Computed values

Ge3SeTe2 in I4/mmm | SevenNet-0 (machine-learned potential) | enthalpy of formation: -0.13 eV/atom
Ti2TaSi2C5 in P3m1 | HSE06 | enthalpy of formation: -0.10 eV/atom
Ca2UAs2O10 in C2/m | HSE06 | enthalpy of formation: -2.39 eV/atom
SnGa2Cu2 in P-3m1 | PET-OMat-S (machine-learned potential) | enthalpy of formation: 0.03 eV/atom
In4Ni2Pt in R-3m | r2SCAN | enthalpy of formation: -0.23 eV/atom
Al5Cu2NiRh2 in Cm | r2SCAN+rVV10 | enthalpy of formation: -0.57 eV/atom
HgSn5Se6 in C2/m | PBEsol | enthalpy of formation: -0.38 eV/atom
LiYBaSe3 in Cmcm | r2SCAN | enthalpy of formation: -2.14 eV/atom
SrAg2SnS3Se in P2 | SevenNet-0 (machine-learned potential) | enthalpy of formation: -0.72 eV/atom
GeC in Imm2 | vdW-DF2 (remark: doubtful: it includes the strain energy of another functional's geometry) | enthalpy of formation: 1.26 eV/atom
Ga3InLa4O12 in P-1 | MACE-MPA-0 (machine-learned potential) | enthalpy of formation: -2.79 eV/atom
B2Al3NP4 in R3m | r2SCAN | enthalpy of formation: -0.49 eV/atom
SrNiO3 in Pm-3m | PBEsol | enthalpy of formation: -1.59 eV/atom
Sn4SeS5Te2 in P1 | r2SCAN+SOC (remark: doubtful: it includes the strain energy of another functional's geometry) | enthalpy of formation: -0.35 eV/atom
PtZr3 in Cmcm | r2SCAN | enthalpy of formation: -0.62 eV/atom
Ti4N5 in I4/m | N12 (remark: doubtful: it includes the strain energy of another functional's geometry) | enthalpy of formation: -1.34 eV/atom
AlIn4Sb4As in R3m | BLYP (remark: doubtful: it includes the strain energy of another functional's geometry) | enthalpy of formation: -0.22 eV/atom
WAu2Se in R-3m | PBEsol | enthalpy of formation: 0.79 eV/atom
GaAgSO in Pc, P1 ordered phase, 50% dissimilar pairs | SevenNet-0 (machine-learned potential) | enthalpy of formation: -0.83 eV/atom
Pd3TeSSe4 in P3m1 | PET-MAD-S 1.6 (machine-learned potential) (remark: doubtful: it includes the strain energy of another functional's geometry) | enthalpy of formation: -0.29 eV/atom
NbSn3N in Pm-3m | HSE06 (remark: doubtful: it includes the strain energy of another functional's geometry) | enthalpy of formation: 0.76 eV/atom
GaNiRu2Y4 in R-3m | SevenNet-0 (machine-learned potential) | enthalpy of formation: -0.42 eV/atom
ZnCa2Sb2 in C2/m | r2SCAN | enthalpy of formation: -0.84 eV/atom
antimony pentoxide (Sb2O5) in Cmmm | r2SCAN | enthalpy of formation: -1.40 eV/atom; vs observed: Sb2O5 (C2/c): formation enthalpy -971.9 kJ/mol (298 K)